First-principles data

Crystal, Case, Method, Remark, Thermochemical threshold energy at 0 K [eV]
gas-phase dissociative ionization e⁻ + SiCl4(PMe3) → SiCl4⁺ + PMe3 + 2 e⁻, -, r²SCAN-D4//ωB97X-D3(BJ), not checked against measurements, 11.35
dissociation of an isolated TaF₂Cl₃ molecule into TaFCl₃ and F⁻ upon capture of a free electron, -, ωB97M-V//ωB97X-D3(BJ), not checked against measurements, 2.17
the gas-phase dissociative ionization e⁻ + MeNH2 → NHMe⁺ (rearranged) + H + 2 e⁻, parent molecule: methylamine, ωB97M-V//ωB97X-D3(BJ), -, 10.13
gas-phase ion-pair formation e⁻ + Zr(OEt)4 → Zr(OEt)3⁺ + OEt⁻ + e⁻, -, PBE0-D3(BJ)//ωB97X-D3(BJ), not checked against measurements, 8.90
gas-phase dissociative ionization e⁻ + SiMe2(OH) → SiMe(OH) + CH3⁺ + 2 e⁻, -, PBE0-D3(BJ)//ωB97X-D3(BJ), not checked against measurements, 12.35
ion-pair production in the gas phase (e + PtO(OH) → PtO⁺ + OH⁻ + e), -, r²SCAN-D4//ωB97X-D3(BJ), not checked against measurements, 11.98
gas-phase dissociative ionization e⁻ + SnF4(SMe2) → SnF4 + Me2S⁺ + 2 e⁻, -, ωB97M-V//ωB97X-D3(BJ), not checked against measurements, 9.55
the gas-phase dissociative electron attachment e⁻ + EtCHO → CH3CHCHO⁻ + H, parent molecule: propanal, B2GP-PLYP-D3(BJ)//ωB97X-D3(BJ), not checked against measurements, 2.18
dissociative electron attachment to gas-phase MoCl₃Br yielding MoCl₂Br⁻ + Cl, -, PBE0-D3(BJ)//ωB97X-D3(BJ), not checked against measurements, 0.96
gas-phase ion-pair formation e⁻ + GaMe(CF3) → GaMe⁺ + CF3⁻ + e⁻, -, B2GP-PLYP-D3(BJ)//ωB97X-D3(BJ), not checked against measurements, 7.51
gas-phase dissociative electron attachment e⁻ + nBuNH2 → nPr⁻ + CH2NH2, parent molecule: butylamine, B2GP-PLYP-D3(BJ)//ωB97X-D3(BJ), not checked against measurements, 3.46
gas-phase ion-pair formation e⁻ + GaMe2(hfac) → GaMe2⁺ + hfac⁻ + e⁻, hfac: hexafluoroacetylacetonato, B2GP-PLYP-D3(BJ)//ωB97X-D3(BJ), not checked against measurements, 6.85
the gas-phase dissociative ionization e⁻ + WCp2 → WCp + Cp⁺ + 2 e⁻, -, ωB97M-V//ωB97X-D3(BJ), not checked against measurements; a ground state's spin is unsure; a structure keeps a stray imaginary mode, 14.37
the gas-phase dissociative ionization e⁻ + GeH3Cl → GeH2Cl + H⁺ + 2 e⁻, -, ωB97M-V//ωB97X-D3(BJ), not checked against measurements, 16.93
"dissociative (e,2e) reaction of gas-phase LuS leading to S⁺ and atomic Lu", -, CCSD(T)//ωB97X-D3(BJ), "not checked against measurements; includes a large, rough spin-orbit shift; an atom's spin-orbit lowering may be too small", 15.29
gas-phase EI fragmentation pathway MoHCl + e⁻ → MoCl + H⁺ + 2e⁻, -, PBE0-D3(BJ)//ωB97X-D3(BJ), not checked against measurements, 16.00
dissociation of an isolated CHBrI molecule into CBrI and H⁻ upon capture of a free electron, -, ωB97M-V//ωB97X-D3(BJ), not checked against measurements, 3.07
gas-phase ion-pair formation e⁻ + BMe2(NH3) → BMe(NH3)⁺ + CH3⁻ + e⁻, -, ωB97M-V//ωB97X-D3(BJ), not checked against measurements, 9.43
electron-attachment-induced CO loss from gas-phase Mn(CO)₄ giving Mn(CO)₃⁻, -, B2GP-PLYP-D3(BJ)//ωB97X-D3(BJ), not checked against measurements; the double hybrid and the other functionals disagree; a ground state's spin is unsure; spin-contaminated, 1.54
"F⁻ formation from gaseous InF(OH)₂ by electron-induced ion-pair dissociation, leaving In(OH)₂⁺", -, r²SCAN-D4//ωB97X-D3(BJ), not checked against measurements, 9.01
gas-phase dissociative electron attachment e⁻ + B(tBu)Cl2 → B(tBu)Cl⁻ + Cl, -, CCSD(T)//ωB97X-D3(BJ), not checked against measurements, 4.38
the gas-phase dissociative ionization e⁻ + AuMe(PMe3) → AuMe⁺ + PMe3 + 2 e⁻, -, PBE0-D3(BJ)//ωB97X-D3(BJ), not checked against measurements, 11.39
gas-phase dissociative ionization e⁻ + AlH3(OMe2) → AlH3⁺ + Me2O + 2 e⁻, -, PBE0-D3(BJ)//ωB97X-D3(BJ), not checked against measurements, 11.17
"F⁻ formation from gaseous HfF(NH₃) by electron-induced ion-pair dissociation, leaving Hf(NH₃)⁺", -, r²SCAN-D4//ωB97X-D3(BJ), not checked against measurements, 9.17
the gas-phase dissociative ionization e⁻ + ZrClBr → ZrBr⁺ + Cl + 2 e⁻, -, CCSD(T)//ωB97X-D3(BJ), not checked against measurements, 11.89
gas-phase dissociative ionization e⁻ + Mo(CO)3(PMe3) → Mo(CO)3 + PMe3⁺ + 2 e⁻, -, r²SCAN-D4//ωB97X-D3(BJ), not checked against measurements, 9.31
the gas-phase dissociative electron attachment e⁻ + Mo(cod) → Mo⁻ + cod, "cod: 1,5-cyclooctadiene", PBE0-D3(BJ)//ωB97X-D3(BJ), not checked against measurements, 1.42
gas-phase dissociative electron attachment e⁻ + V(NMe2) → V + NMe2⁻, -, B2GP-PLYP-D3(BJ)//ωB97X-D3(BJ), not checked against measurements; a ground state's spin is unsure, 2.34
"H⁻ formation from gaseous ZrH₃ by electron-induced ion-pair dissociation, leaving ZrH₂⁺", -, CCSD(T)//ωB97X-D3(BJ), not checked against measurements, 9.40
the gas-phase dissociative ionization e⁻ + BMeF → BF + CH3⁺ + 2 e⁻, -, B2GP-PLYP-D3(BJ)//ωB97X-D3(BJ), not checked against measurements, 11.94
the gas-phase dissociative electron attachment e⁻ + Al(OEt) → Al + OEt⁻, -, PBE0-D3(BJ)//ωB97X-D3(BJ), not checked against measurements, 3.30
the gas-phase dissociative ionization e⁻ + TaF5(PH3) → TaF5 + PH3⁺ + 2 e⁻, -, ωB97M-V//ωB97X-D3(BJ), not checked against measurements, 10.40